At the RPBE level, Al3O4(OH) in Cc (compare: mixture) shows a V_RPBE of 8.47 A^3/atom and a ΔE_f (RPBE) of -2.438 eV atom⁻¹.
At the DFT (r2SCAN) level, Bi7O8(SO4)3 in P1, #1 shows an E_form of -1.41 eV atom⁻¹.
According to DFT (r2SCAN), tetragonal CsN3 in I4/mcm has an average volume per atom of 21.8 A^3/atom.
According to DFT (r2SCAN), a (11-20)-oriented KNa3 surface in P6_3/mmc, #194 has a surface energy σ of 0.17 J m-2.
According to DFT (r2SCAN), the (110) surface of zinc-blende MgSe in F-43m has a surface energy σ of 0.54 J m-2.
According to HSE06 with spin-orbit coupling where it matters, averaged at 300 K, over all directions, ZnBe3Se4 in Pm, #6 has an average effective mass of holes with the HSE06 hybrid functional of 0.55 m0.
According to DFT (r2SCAN), a (0 0 1)-oriented DyCo2B2 surface in I4/mmm, #139 (another cut, no spin) has a work function Φ of 2.00 eV.
At the DFT (r2SCAN) level, a (0 0 1)-oriented ZnSnSiO5 surface in P2_1/m, #11 shows a surface energy σ of 1.19 J m-2.
According to r2SCAN+rVV10, a (0001)-oriented Bi7Te8Se2Cl2 surface in R-3m, #166 has a surface energy σ of 0.11 J m-2.
According to r2SCAN+rVV10, a (10-12)-oriented SbTe3 surface in P-3m1, #164 has a surface energy σ of 0.29 J m-2.
At the DFT (r2SCAN) level, V8PtSi7As8 in P-4m2, #115 (remark: the magnetic order is undecided) shows a site magnetic moment (max.) of 0.70 μ_B, a μ_0M of 0.11 T, an absolute spin polarisation at the Fermi level of 23 % and an E(lowest non-FM order) − E(FM) of 6.7 meV per magnetic atom.
According to the study of doping limits (r2SCAN, against HSE06's band edges), CdGeO3 ilmenite has a p-type Fermi-level pinning energy above the valence-band maximum of 1.36 eV and an n-type doping limit below the conduction band minimum of -0.70 eV.
At the DFT (r2SCAN) level, a (0 0 1)-oriented CsSc3Ru2Sn surface in I4/mmm, #139 shows a work function Φ of 1.06 eV.
At the DFT (r2SCAN) level, LiAg2Mg4In2AlS10 in C2, #5 shows a crystal density of 3.27 g/cc, an energy above the convex hull of competing phases of 26 meV per atom and a cohesive energy of 3.77 eV atom⁻¹.
At the r2SCAN+rVV10 level, AlSiAs4Te3 in P-3, #147 shows an E_form of -0.16 eV atom⁻¹.
At the r2SCAN+rVV10 level, Ge3Ir2Te3 in R-3, #148 shows a B_0 of 110 GPa.
According to hybrid DFT (HSE06), SrO2 in I4/mmm, #139 has a calculated minimum direct band gap of 4.67 eV and a calculated fundamental gap including spin–orbit effects of 4.65 eV.
According to DFT (r2SCAN), a (1 0 0)-oriented RbBa7Sc4Nb4O24 surface in P-43m, #215 has a surface energy σ of 1.05 J m-2.
According to DD-r2SCANH with spin-orbit coupling, ScSbO3 in Pnma, #62 has a difference between the lowest direct and fundamental band gaps (E_dir − E_g) in DD-r2SCANH of 0.21 eV.
According to DFT (r2SCAN), a (1 1 2)-oriented Be2Ge2SbAs3 surface in C2, #5 (remark: may be polar) has a surface energy σ of 0.94 J m-2.
At the DFT (r2SCAN) level, the (10-2) surface of Sc4V6C9 in P2/m shows a surface energy σ of 1.35 J m-2.
According to DFT (r2SCAN), ZrTi2O6 in Cmc2_1, #36 has a crystal density of 4.18 g/cc, an energy above the convex hull of competing phases of 76 meV per atom and a cohesive energy of 6.96 eV atom⁻¹. Experimentally, ZrTi2O6 (srilankite, Pbcn) has a density of 4.77 g/cm³.
At the DFT (r2SCAN) level, LiCo4O8 in F-43m, #216 shows an E_form of -1.27 eV atom⁻¹.
According to r2SCANh, La8Ga16O35Te in Cm, #8 has an E_form of -2.54 eV atom⁻¹.